hybrid DFT (HSE06) predicts that Ag2HfF6 (space group P-62m) has a computed energy band gap of 4.6 eV.

DFT (r2SCAN) gives Co5Ga6 (space group Immm) a largest atomic magnetic moment of 0.80 μ_B, a Js of 0.00 T and an absolute value of the spin polarization at EF of 0.00 %.

r²SCAN+U predicts that the (114) surface of Cs2V5O13 (space group I4mm) (remark: perhaps lowered by a distortion) has a γ_surf of 0.4 J/m².

DFT (r2SCAN) predicts that LaAu2In4 (space group Pnma) has a magnetic moment of 0.0 Bohr magnetons per atom.